Within ωB97M-V//ωB97X-D3(BJ), gaseous Co(CO)(NO)(thf) (name: carbonyl(nitrosyl)(tetrahydrofuran)cobalt) (remark: spin-contaminated) is found to have a Co 3d share of the orbital emptied by vertical ionization of 90 %, a Co 4s share of the orbital emptied by vertical ionization of 7 % and a root-mean-square radius of the orbital emptied by vertical ionization of 0.9 Å.